Computed values

DFT (PBE) run on Cs2O8RbTa (I-42m), +3% biaxial strain parallel to (001) finished: average electron effective mass = 1.20 m_0